AgAuCu₂Al₈ (C222) was studied in EAM (force field) (remark: doubtful: it relaxed to a cell whose proportions differ from the given one's by over 8%), where its V/N equals 17.3 Å³ per atom.
Within PBE, the (010) facet of Ti₂N₂O (Cmc2₁) (film 12.1 angstroms in thickness) is found to have a conduction band minimum below the vacuum level of 2.76 eV.